Computed values

formula & symmetry & theory & theoretical least direct gap [eV] & density [g/cm³] & energy above competing phases [meV/atom] \\
\hline
lanthanum vanadium oxide (LaV$_{3}$O$_{9}$) & P2$_{1}$/m & HSE & 4.38 & 4.16 & 20 \\